MgSn3O4, two-dimensional (2D) nanosheet / DFT (PBEsol) / electron effective mass 0.55 mₑ
WSSe, sheet, +1% uniaxial strain along a shortest lattice vector / vdW-DF-C09 / electron effective mass 0.36 mₑ
CdI2-type hafnium(IV) sulfide / LDA (VWN) / electron effective mass 0.55 mₑ
SiO2 (P6222) / PBEsol+D3(BJ) / electron effective mass 0.84 mₑ; vs experiment: SiO2 (amorphous): electron mass = 0.5 m_e (film, tunnelling effective mass, thermally grown thin oxide, Fowler-Nordheim tunnelling)
ordered W0.5Mo0.5Te2 (P-6m2, No. 187), biaxially strained by +2% in the (0001) plane / rev-vdW-DF2 / electron effective mass 0.76 mₑ
Ga2AlPAs2 (Cm), -1% biaxial strain in the (001) plane / DFT (PBEsol) / electron effective mass 0.35 mₑ
ordered Hf0.25Zr0.75O2 (P-4m2, No. 115), +2.4% [001] uniaxial strain / DFT (PBE) / electron effective mass 0.96 mₑ
LiCuS (P63/mmc, No. 194), ε_biax = +3% in the (0001) plane, all other strains zero / DFT (PBE) / electron effective mass 0.12 mₑ
ordered Sn0.5Ge0.5S0.5Se0.5 (Pmn21, No. 31) / DFT-LDA / electron effective mass 0.18 mₑ
In2GaP3 (P3m1, No. 156) / GLLB-SC / electron effective mass 0.11 mₑ
baddeleyite-type titanium(IV) oxide / GLLB-SC (remark: doubtful) / electron effective mass 2.32 mₑ; vs experiment: TiO2 (anatase, I41/amd): electron mass = 1 m_e (approximate)
Hf2S3Se (P3m1) / optB88-vdW / electron effective mass 0.54 mₑ
Mo2SSe2Te (P21/m), +1.2% biaxial strain in the (001) plane / vdW-DF-cx / electron effective mass 0.72 mₑ
CsRbO (F-43m, No. 216) / DFT (PBE) / electron effective mass 0.34 mₑ
NaBeAs (F-43m, No. 216) / DFT (PBEsol) / electron effective mass 0.36 mₑ
ordered Hf0.25Ti0.25Zr0.5O2 (Immm, No. 71), fixed HfTiGe2O8 cell / DFT (PBE) / electron effective mass 0.96 mₑ
ordered Ge0.5Si0.5O2 (I-4, No. 82), ε_biax = +2.4% in the (110) plane, all other strains zero / revTPSS / electron effective mass 0.56 mₑ
silver aluminium oxide (AgAlO2) (P63/mmc, No. 194), biaxially strained by +1% in the (0001) plane / r2SCAN meta-GGA / electron effective mass 0.53 mₑ
ZnGaAlO4 (R3m, No. 160), +1.12% shear, axes [11-20] and [1-100] / DFT-LDA / electron effective mass 0.28 mₑ
ordered In0.5Ga0.5Se0.5Te0.5 (R3m, No. 160) / DFT (PBEsol) / electron effective mass 0.06 mₑ
CaPbTi2O6 (Pmm2) / AM05+U (remark: doubtful: it relaxed to a cell whose proportions differ from the given one's by over 8%) / electron effective mass 0.78 mₑ
Ba3HfSn2O9 (P4/mmm, No. 123) / r2SCAN meta-GGA / electron effective mass 0.28 mₑ
Pb2BiTaO6 (Amm2, No. 38) / DFT (PBE) / electron effective mass 0.52 mₑ
HfSiO4 (I41md) / optB88-vdW / electron effective mass 0.51 mₑ